Simulation summary

r2SCAN meta-GGA run on CaCo2SiC (space group Cmcm) finished: unscreened plasma frequency = 3.69 eV, root mean square (RMS) electron velocity on the Fermi surface = 3.95 ×10⁵ m/s, product of electrical resistivity ρ and carrier mean free path λ = 15.1 ×10⁻¹⁶ Ω m², lowest Drude plasma frequency = 3.39 eV, largest intraband plasma frequency = 3.87 eV, ρλ product along the best axis = 13.0 ×10⁻¹⁶ Ω m²
r2SCAN meta-GGA run on Hf-Rh-Cu-Al compound Hf3Rh2CuAl3 (space group P-62m) finished: unscreened plasma frequency = 3.48 eV, root mean square (RMS) electron velocity on the Fermi surface = 5.58 ×10⁵ m/s, product of electrical resistivity ρ and carrier mean free path λ = 24.7 ×10⁻¹⁶ Ω m², lowest Drude plasma frequency = 1.70 eV, largest intraband plasma frequency = 5.53 eV, ρλ product along the best axis = 10.4 ×10⁻¹⁶ Ω m²
r2SCAN meta-GGA run on Cr2CoB2 (space group P4/mbm) finished: unscreened plasma frequency = 2.85 eV, root mean square (RMS) electron velocity on the Fermi surface = 2.44 ×10⁵ m/s, product of electrical resistivity ρ and carrier mean free path λ = 16.9 ×10⁻¹⁶ Ω m², lowest Drude plasma frequency = 2.67 eV, largest intraband plasma frequency = 3.18 eV, ρλ product along the best axis = 13.6 ×10⁻¹⁶ Ω m²
r2SCAN meta-GGA run on NiCoSe4 (nickel cobalt selenide) (space group P21/c) finished: unscreened plasma frequency = 1.81 eV, root mean square (RMS) electron velocity on the Fermi surface = 3.05 ×10⁵ m/s, product of electrical resistivity ρ and carrier mean free path λ = 52.5 ×10⁻¹⁶ Ω m², lowest Drude plasma frequency = 1.61 eV, largest intraband plasma frequency = 1.94 eV, ρλ product along the best axis = 44.5 ×10⁻¹⁶ Ω m²